Calculated properties

| crystal | system | theory | remark | force on the projectile [eV/Å] | distance from the projectile to the nearest O atom [Å] | kinetic energy of the projectile [eV] |
|---|---|---|---|---|---|---|
| a-SiO2 surface model carrying 1.4 free OH per square nanometre | one impact of a neutral 25 eV Cl atom, incidence along the surface normal, lateral distance 0.34 Å to the O atom 0.6 Å below the top and 1.46 Å to the Si atom 1.2 Å below the top, slab temperature 0 K, at peak projectile force | r2SCAN molecular dynamics | one trajectory, not a mean; a learned potential made the glass | 25.0 | 1.37 | 10.80 |